Nowotny–Juza lithium zinc phosphide, uniaxial strain ε = -1.5% along [111]
functional: r²SCAN+rVV10
strain energy per atom: 1.602 meV per atom
uniaxial stress (tension positive): -2.176 GPa

rutile-type zinc fluoride, biaxially strained by +3% in the (001) plane
functional: PET-OMAD-S (machine-learned potential)
strain energy per atom: 7.770 meV per atom
mean in-plane stress (negative in compression): 3.413 GPa

rock-salt calcium selenide, biaxially strained by +1% in the (001) plane
functional: PBE+D3
strain energy per atom: 1.969 meV per atom
mean in-plane stress (negative in compression): 1.211 GPa

zinc-blende BP (F-43m), -2.4% uniaxial strain along [111]
functional: PET-OMat-S (machine-learned potential)
strain energy per atom: 8.309 meV per atom
uniaxial stress (tension positive): -9.439 GPa

cristobalite-like boron phosphate, +1.5% biaxial strain in (110), no Poisson relaxation
functional: MACE-MPA-0 (machine-learned potential)
strain energy per atom: 2.629 meV per atom
mean in-plane stress (negative in compression): 2.478 GPa

gallium arsenide, biaxially strained by -3% in the (001) plane
functional: GGA-PBE
strain energy per atom: 15.11 meV per atom
mean in-plane stress (negative in compression): -3.528 GPa

AlBNP (R3m), +4.5% shear strain between [1-100] and [0001]
functional: PBE+D3
strain energy per atom: 6.134 meV per atom
shearing stress (τ): 3.731 GPa

tetragonal Zn2STe (No. 115), biaxially strained by +3% in the (001) plane
functional: MACE-MPA-0 (machine-learned potential)
strain energy per atom: 8.459 meV per atom
mean in-plane stress (negative in compression): 1.733 GPa

rhombohedral antimony, biaxially strained by -2% in the (10-10) plane
functional: PET-OMAD-S (machine-learned potential)
strain energy per atom: 5.161 meV per atom
mean in-plane stress (negative in compression): -1.447 GPa

SrZn2Sb2 (P-3m1), +3% biaxial strain in the (0001) plane
functional: GGA-PBE
strain energy per atom: 12.78 meV per atom
mean in-plane stress (negative in compression): 2.350 GPa

half-Heusler NiYSb, under uniaxial strain of +3% in the [001] direction, other dimensions fixed
functional: LDA
strain energy per atom: 11.35 meV per atom
uniaxial stress (tension positive): 5.985 GPa

wurtzite AlN (P63mc), -2.25% biaxial strain in the (0001) plane, other dimensions held
functional: PET-MAD-S 1.6+D3(BJ) (machine-learned potential)
strain energy per atom: 17.70 meV per atom
mean in-plane stress (negative in compression): -12.94 GPa